First-principles data

## orthorhombic ThIn in #63
DFT-r2SCAN results
rms group velocity of electrons at the Fermi energy: 3.75 10⁵ m/s

## BaIr2B2 in I4/mmm
DFT-r2SCAN results
rms group velocity of electrons at the Fermi energy: 5.60 10⁵ m/s

## triclinic LuNiIrB in #1
DFT-r2SCAN results
rms group velocity of electrons at the Fermi energy: 2.25 10⁵ m/s

## orthorhombic La3Pt2Si in #63
DFT-r2SCAN results
rms group velocity of electrons at the Fermi energy: 3.40 10⁵ m/s